ordered Cd0.5Zn0.5 [P-6m2]
functional: PBE
elastic Debye temperature θD: 145.6 K

Ti3PtSi4 [P21/m], +2.4% uniaxial strain along [100], other dimensions held
functional: PBE
mean nearest-neighbour distance: 2.501 Å
distance from titanium to the closest atom in its first coordination shell: 2.513 Å
d_max from Ti to its first coordination shell: 2.941 Å

In2O3 [Pbca]
functional: PBE
unit-cell parameter a: 5.585 Å
b lattice parameter: 5.775 Å
c-axis lattice parameter: 16.16 Å
density ρ: 7.077 g/cc
mean nearest-neighbour distance: 2.154 Å
smallest separation between any indium atom and another atom: 2.136 Å
experimental value: In2O3 (phase not stated): density = 7.179 g/cm³ (cubic)

ordered InTe0.5Se0.25S0.25, 2D form, uniaxial strain of -0.75% parallel to the shortest primitive vector
functional: LDA
remark: doubtful
E_vac − E_CBM: 4.64 eV